Formula & System & Theory & Remark & Result \\
\hline
polar o-phase (Pca21) ZrO$_{2}$ (010) film with 7 layers of metal ions and vacuum on both sides & polar axis along c, clean surfaces & one-shot HSE06 on r²SCAN+rVV10 orbitals and geometries & not checked against measurements & surface energy (mean of both faces) 1.77 J/m²; energy relative to the bulk monoclinic (P21/c) phase 485.1 meV per cation; energy of the crystal that it was cut from relative to the bulk monoclinic (P21/c) phase 62.4 meV per cation \\
unsupported 6-cation-layer HfO$_{2}$ (001) slab cleaved from the antipolar Pbca phase & indexed with a = 10.0 Å, b = 5.2 Å, c = 5.0 Å, coverage of 2 HF per 52 Å² on each surface & r²SCAN on r²SCAN+rVV10 geometries & not checked against measurements & surface energy (mean of both faces, relative to the crystal and free HF at 0 K) 0.36 J/m²; energy relative to the bulk monoclinic (P21/c) phase and free HF at 0 K 141.6 meV per cation; energy of the crystal that it was cut from relative to the bulk monoclinic (P21/c) phase 44.1 meV per cation; energy change from the bare film (per HF taken up, negative if favorable) -2.541 eV \\
β-Ga$_{2}$O$_{3}$ film (C2/m phase, (100) orientation, free-standing, 6 cation layers) & planes indexed in a 12.2 × 3.0 × 5.8 Å lattice, (2×1) surface mesh, loading of 2 HCl/35 Å² on each face & one-shot HSE06 on r²SCAN+rVV10 orbitals and geometries & not checked against measurements & surface energy (mean of both faces, relative to the crystal and free HCl at 0 K) -0.08 J/m²; energy relative to the bulk β (C2/m) phase and free HCl at 0 K -14.8 meV per cation; energy change from the bare film (per HCl taken up, negative if favorable) -0.682 eV \\
NiSi$_{2}$ & (331) surface plane, CaF₂ structure, non-reconstructed, cut off-axis from (111), complete Si–Ni–Si sandwich atop each terrace, step-edge termination of minimum PBEsol energy midway between the Si-rich and Ni-rich limits, fewest neighbors on Ni (6), no excess of either element & r²SCAN+rVV10 on rescaled PBEsol geometries & not checked against measurements & surface energy 1.47 J/m² \\